formula  system  method  remark  mean bond distance between the tellurium atom and its first neighbours [Å]  smallest interatomic separation between Te and its nearest neighbors (NN) [Å]  maximum nearest-neighbour distance of Te [Å]  Te off-center displacement [Å]  net magnetic moment per dopant [μB]  mean NN distance d_NN of the replaced atom (undoped host) [Å]
β-Ga2O3 (C2/m) with Te on 4.17% of the Ga sites (1.6×10²¹ cm⁻³)  periodic array of neutral dopants, site beside 6 O, at the undoped r2SCAN lattice, site symmetry m  r2SCAN  not checked against measurements; another form is close in energy, and other methods may prefer it  2.260  2.107  2.514  0.37  1  1.998